1. a single Ru adatom on two layers of pseudomorphic Rh on Ir(111): r2SCAN+rVV10 (remark: this method missed its lab check on metal adatoms; the program warned about an electronic state; functionals disagree on its spin; the slab's magnetism may be an artefact; the added element's arrangement is assumed) adsorption energy relative to the free atom (negative = bound) -4.831 eV
2. single Cu adatom on Ru(0001) with Sn in a quarter of its top layer: r2SCAN+rVV10 (remark: this method missed its lab check on metal adatoms; the slab's magnetism may be an artefact; the added element's arrangement is assumed) adsorption energy relative to the free atom (negative = bound) -3.347 eV